α-Al2O3 in R-3c, interstitial O, charge -1, spin 1/2, about C2 symmetry, nucleus: Al with 6 O at 1.84 to 2.06 Å, 1.84 Å from the atom with the most spin, mean of 2 alike by HSE (remark: this charge is never the stable one; the isotropic part lacks core polarization) → smallest-magnitude principal value of the ²⁷Al hyperfine tensor -11.2 MHz, ²⁷Al principal hyperfine constant Aii (middle in magnitude) -13.2 MHz, largest-magnitude principal component of A(²⁷Al) -13.8 MHz
wurtzite AlN, vacant N site, charge -2, spin 1/2, about Cs symmetry, nucleus: Al with 3 N at 1.95 to 1.96 Å, 2.69 Å from the atom with the most spin, mean of 2 alike by HSE (remark: the isotropic part lacks core polarization) → smallest-magnitude principal value of the ²⁷Al hyperfine tensor 284 MHz, ²⁷Al principal hyperfine constant Aii (middle in magnitude) 305 MHz, largest-magnitude principal component of A(²⁷Al) 355 MHz